Calculated properties

compound; symmetry; method; result
Li12C2O5; Pmmm; HSE06 hybrid DFT; calculated Eg^dir 4.53 eV
CoFeO(PO4); C2/c, monoclinic; r²SCAN+rVV10; calculated Eg^dir 0.75 eV
CsLaS2; R-3m, rhombohedral; HSE06 hybrid DFT; "calculated Eg^dir 3.56 eV; ρ 4.26 g/cm³; energy relative to competing phases -141 meV/atom"
chalcopyrite AuInTe2; -; HSE06 hybrid DFT; calculated Eg^dir 0.05 eV
Sr2SbI; R-3m, rhombohedral; HSE06 hybrid DFT; calculated Eg^dir 2.01 eV
Lu2O2IBr; P4mm; HSEsol; "calculated Eg^dir 4.42 eV; ρ 7.63 g/cm³"
K2Cu2SnSe4; Ibam; GGA-PBE; calculated Eg^dir 0.38 eV
ZnSiTe3; C222; vdW-DF3-opt2; calculated Eg^dir 0.30 eV
RbNaIn2Te4; P4/mcc, tetragonal; HSE06 hybrid DFT; calculated Eg^dir 1.71 eV
MgGeF6; R-3, rhombohedral; HSE06 hybrid DFT; calculated Eg^dir 8.73 eV
jadeite (NaAlSi2O6); C2/c; HSE06 hybrid DFT; calculated Eg^dir 7.43 eV
CsRb2P; P63/mmc, hexagonal; HSE06 hybrid DFT; calculated Eg^dir 0.61 eV